formula, space group, theory, V/N [Å^3/atom]
NbMoSe4, P-3m1, r2SCAN+D3(BJ), 21.3
W2Pb2S5Se3, P3m1, rev-vdW-DF2, 21.9